Calculated properties

At the HSE06 hybrid DFT level, interstitial Cl in 1T-HfS2 (space group P-3m1) (remark: the guest may have taken a host atom's site) shows a d_min(Cl–Hf), q = +1 of 2.61 Å.